Task: estimate the GGA-PBE result for trigonal VMoC in P3m1 (+1% biaxial strain parallel to (11$\bar{2}$0)).
Answer: lattice parameter along the a axis 3.001 Å, c 4.622 Å, density 7.374 g cm⁻³, avg. NN distance r$_{NN}$ 2.058 Å, d$_{min}$(V–first shell) 2.030 Å and maximum distance from V to its first-shell neighbors 2.045 Å

Q: What does GGA-PBEsol give for trigonal ZrWMo$_4$N$_6$ in P3m1 (+2.4% uniaxial strain parallel to [1$\bar{1}$00])?
A: The lattice parameter along the a axis is 2.911 Å, the c is 17.07 Å, the density is 9.998 g cm⁻³, the avg. NN distance r$_{NN}$ is 2.168 Å, the d$_{min}$(Mo–first shell) is 2.144 Å and the maximum distance from Mo to its first-shell neighbors is 2.212 Å.

Task: estimate the GGA-PBEsol result for Ge6Si5C in P3m1 (-2.4% biaxial strain in the (11-20) plane).
Answer: lattice parameter along the a axis 3.749 Å, c 18.46 Å, density 4.265 g cm⁻³, avg. NN distance r$_{NN}$ 2.258 Å, d$_{min}$(C–first shell) 1.990 Å and maximum distance from C to its first-shell neighbors 2.271 Å

Task: estimate the GGA-PBE result for SrFe2Sn9 in P6/mmm.
Answer: lattice parameter along the a axis 9.119 Å and c 4.369 Å

Q: What does GGA-PBEsol give for hexagonal Ti$_6$SeS$_5$ in P$\bar{6}$m2 (-0.75% biaxial strain parallel to (0001))?
A: The lattice parameter along the a axis is 3.207 Å, the c is 19.52 Å, the density is 5.029 g cm⁻³, the avg. NN distance r$_{NN}$ is 2.453 Å, the d$_{min}$(Ti–first shell) is 2.435 Å and the maximum distance from Ti to its first-shell neighbors is 2.556 Å.

Task: estimate the GGA-PBE result for MgZnO2 in Pmn21.
Answer: lattice parameter along the a axis 3.302 Å, unit-cell parameter b 5.673 Å, c 5.243 Å, density 4.115 g cm⁻³, avg. NN distance r$_{NN}$ 1.990 Å and d$_{min}$(Mg–first shell) 1.985 Å

Task: estimate the GGA-PBEsol result for a 2D form of PbO (uniaxial strain of +2% parallel to the shortest primitive vector).
Answer: lattice parameter along the a axis 4.811 Å, unit-cell parameter b 5.445 Å, avg. NN distance r$_{NN}$ 2.225 Å, thickness between the outermost atoms 2.699 Å, d$_{min}$(O–first shell) 2.225 Å and maximum distance from O to its first-shell neighbors 2.496 Å

Experimentally, unstrained Sc2O2S (hexagonal, P63/mmc) has a = 3.527 Å.
Q: What does GGA-PBEsol give for hexagonal Sc$_2$O$_2$S in P6$_3$/mmc (+0.5% uniaxial strain parallel to [1$\bar{1}$00])?
A: The lattice parameter along the a axis is 3.521 Å, the c is 12.44 Å, the density is 3.842 g cm⁻³, the avg. NN distance r$_{NN}$ is 2.213 Å, the d$_{min}$(Sc–first shell) is 2.092 Å and the maximum distance from Sc to its first-shell neighbors is 2.148 Å.

Q: What does GGA-PBE give for tetragonal ZnLa$_4$HgSe$_8$ in I$\bar{4}$ (+2% biaxial strain parallel to (001))?
A: The lattice parameter along the a axis is 10.19 Å, the c is 8.907 Å, the density is 5.218 g cm⁻³, the avg. NN distance r$_{NN}$ is 2.749 Å, the d$_{min}$(Hg–first shell) is 2.737 Å and the maximum distance from Hg to its first-shell neighbors is 2.737 Å.

Task: estimate the GGA-PBEsol result for monoclinic PtNi$_3$SiGe$_3$ in Pm.
Answer: lattice parameter along the a axis 5.372 Å, unit-cell parameter b 3.479 Å, c 5.820 Å, density 9.421 g cm⁻³, avg. NN distance r$_{NN}$ 2.345 Å and conventional-cell β 90.31 degrees

Q: What does GGA-PBEsol give for trigonal In$_2$GaTe$_3$ in P$\bar{3}$m1?
A: The lattice parameter along the a axis is 4.260 Å, the c is 10.46 Å, the density is 6.890 g cm⁻³ and the avg. NN distance r$_{NN}$ is 2.998 Å.

Q: What does GGA-PBE give for hexagonal Zr$_3$Si$_3$N$_8$ in P$\bar{6}$ (+0.8% biaxial strain parallel to (0001))?
A: The lattice parameter along the a axis is 8.466 Å, the c is 3.159 Å, the density is 3.980 g cm⁻³, the avg. NN distance r$_{NN}$ is 1.850 Å, the d$_{min}$(Zr–first shell) is 2.014 Å and the maximum distance from Zr to its first-shell neighbors is 2.130 Å.

As measured, unstrained SiO2 (low-tridymite) has a density of 2.26 g/cm³ (298 K).
Task: estimate the GGA-PBEsol result for orthorhombic SiO$_2$ in Pna2$_1$ (+1.2% uniaxial strain parallel to [001]).
Answer: lattice parameter along the a axis 5.075 Å, c 5.091 Å, density 2.201 g cm⁻³, avg. NN distance r$_{NN}$ 1.630 Å, d$_{min}$(O–first shell) 1.629 Å and maximum distance from O to its first-shell neighbors 1.632 Å

Q: What does rev-vdW-DF2 give for trigonal GeBi$_3$SbS$_7$ in P3m1 (-3% biaxial strain parallel to (0001))?
A: The lattice parameter along the a axis is 3.855 Å, the c is 22.29 Å, the density is 6.056 g cm⁻³, the avg. NN distance r$_{NN}$ is 2.722 Å, the d$_{min}$(Sb–first shell) is 2.663 Å and the maximum distance from Sb to its first-shell neighbors is 2.893 Å.

Task: estimate the GGA-PBE result for La3CrGeSi in Pnma, no. 62.
Answer: lattice parameter along the a axis 12.23 Å, unit-cell parameter b 4.429 Å and c 11.90 Å

Q: What does PBE+D3(BJ) give for orthorhombic GeSn$_3$O$_4$ in Pmm2 (at p = 4.5 GPa)?
A: The lattice parameter along the a axis is 3.821 Å, the unit-cell parameter b is 7.247 Å, the c is 4.385 Å, the density is 6.738 g cm⁻³, the avg. NN distance r$_{NN}$ is 2.123 Å and the average of the 4 shortest interatomic distances from the Ge site is 2.063 Å.